First-principles data

## Al2 As1 Sb1 (space group P-4m2, tetragonal)
HSE results
remark: doubtful: it includes the strain energy of another functional's geometry
energy of mixing from AlAs and AlSb in the F-43m structure: 36.71 meV/atom